Computed values

- HgBeS2 (Pmn21): r2SCAN maximum polar LO phonon wavenumber 590 cm-1
- hexagonal strontium nickelate (P6$_{3}$mc): r2SCAN+U maximum polar LO phonon wavenumber 686 cm-1
- orthorhombic SrGeOSe$_{2}$ (P2$_{1}$2$_{1}$2$_{1}$): r2SCAN maximum polar LO phonon wavenumber 801 cm-1
- monoclinic CuFeAlO$_{4}$ (P2$_{1}$): r2SCAN+U and HSE06 maximum polar LO phonon wavenumber 791 cm-1
- trigonal YCrTeO$_{6}$ (P$\bar{3}$1c): r2SCAN+U and HSE06 maximum polar LO phonon wavenumber 750 cm-1
- monoclinic copper diphosphide (P2$_{1}$/c): r2SCAN maximum polar LO phonon wavenumber 469 cm-1
- C2H5KN3O3PS2 (P-1): r2SCAN and r2SCAN+rVV10 maximum polar LO phonon wavenumber 3500 cm-1
- Na6Pb3P4S16 (R3m): r2SCAN maximum polar LO phonon wavenumber 568 cm-1
- Zn4Se3S (P-43m): r2SCAN maximum polar LO phonon wavenumber 305 cm-1
- monoclinic copper(II) bromide (C2/m): r2SCAN+rVV10 and HSE06 maximum polar LO phonon wavenumber 249 cm-1
- monoclinic Ag$_{2}$CdSnSeS$_{3}$ (Cm): r2SCAN and r2SCAN+rVV10 maximum polar LO phonon wavenumber 353 cm-1
- rhombohedral Sc$_{3}$AlO$_{6}$ (R$\bar{3}$): r2SCAN maximum polar LO phonon wavenumber 762 cm-1